{"compound": "Cd2SnS2Se", "space_group": "P3m1", "system": "neutral Sn vacancy, 24-atom cell", "method": "HSE", "theoretical ε(lowest unoccupied) − ε(highest occupied) [eV]": 0.000}
{"compound": "Nb2Ta5N7", "space_group": "P-6m2", "system": "vanadium-for-niobium substitution, 25% V substitution", "method": "HSE", "theoretical ε(lowest unoccupied) − ε(highest occupied) [eV]": 0.023}
{"compound": "BiSb23Te24", "space_group": "P3m1", "method": "r2SCANh", "remark": "doubtful", "theoretical ε(lowest unoccupied) − ε(highest occupied) [eV]": 0.163}
{"compound": "ordered In0.25Ga0.75As", "space_group": "Pm", "system": "neutral arsenic-site vacancy (site 3 of 4), 32-atom supercell", "method": "r²SCAN", "theoretical ε(lowest unoccupied) − ε(highest occupied) [eV]": 0.000}
{"compound": "SrCaSb", "space_group": "I4/mmm", "method": "vdW-DF-cx", "theoretical ε(lowest unoccupied) − ε(highest occupied) [eV]": 0.149}
{"compound": "VCs2Br6", "space_group": "Fm-3m", "system": "lead-for-vanadium substitution, 1 in every 4 substituted", "method": "GGA-PBEsol", "theoretical ε(lowest unoccupied) − ε(highest occupied) [eV]": 0.000}
{"compound": "hexagonal cadmium(II) telluride", "system": "germanium-for-tellurium substitution, 25% Ge substitution", "method": "WC", "theoretical ε(lowest unoccupied) − ε(highest occupied) [eV]": 0.000}
{"compound": "SrCaSn2Te4", "space_group": "P2/m", "system": "Bi substituting for Sn (site 1 of 2), 1 in 8", "method": "HSE", "theoretical ε(lowest unoccupied) − ε(highest occupied) [eV]": 0.000}
{"compound": "Ge5Si2", "space_group": "Imma", "system": "neutral germanium-site vacancy (site 1 of 3), 28-atom supercell", "method": "r2SCAN+SOC", "theoretical ε(lowest unoccupied) − ε(highest occupied) [eV]": 0.000}
{"compound": "HgCdSeTe", "space_group": "P-4m2", "system": "zinc-for-cadmium substitution, 1 in every 8 substituted", "method": "LDA", "theoretical ε(lowest unoccupied) − ε(highest occupied) [eV]": 0.000}
{"compound": "In2Ga3Al3Sb8", "space_group": "P1", "system": "Te substituting for Sb (site 6 of 8), 1 in 16", "method": "HSE", "theoretical ε(lowest unoccupied) − ε(highest occupied) [eV]": 0.000}
{"compound": "Sb2Se2Te", "space_group": "R3m", "system": "Si substituting for Te, 1 in 7", "method": "rVV10", "theoretical ε(lowest unoccupied) − ε(highest occupied) [eV]": 0.019}
{"compound": "WSnS4", "space_group": "P-3m1", "system": "P substituting for S (site 3 of 4), 1 in 24", "method": "r2SCAN+rVV10", "theoretical ε(lowest unoccupied) − ε(highest occupied) [eV]": 0.000}
{"compound": "NiBa3O4", "space_group": "R-3c", "system": "lutetium-for-barium substitution, 1 in every 12 substituted", "method": "GGA-PBEsol", "theoretical ε(lowest unoccupied) − ε(highest occupied) [eV]": 0.000}
{"compound": "copper(II) titanate", "space_group": "P-1", "system": "neutral titanium-site vacancy, 30-atom supercell", "method": "HSE12s", "theoretical ε(lowest unoccupied) − ε(highest occupied) [eV]": 1.578, "total spin magnetic moment of the cell [μ_B]": 0.000, "maximum site-projected spin moment [μ_B]": 0.824}
{"compound": "ZnHgSeTe", "space_group": "P1", "system": "copper-for-zinc substitution (next to 2 Se and 2 Te), 1 in every 8 substituted", "method": "LDA", "theoretical ε(lowest unoccupied) − ε(highest occupied) [eV]": 0.000}